crystal & symmetry & case & theory & calculated VBM–CBM gap [eV] \\
\hline
4H-Ge & P63/mmc & (0001) surface, 20.0 Å film, hydrogen-capped & HSEsol & 0.56 \\